Calculated properties

We ran PBEsol on ordered Al$_{0.5}$Ga$_{0.5}$N in R3m, no. 160 (remark: without LO-TO splitting) and found that its highest optical phonon frequency at Γ is 777 cm⁻¹.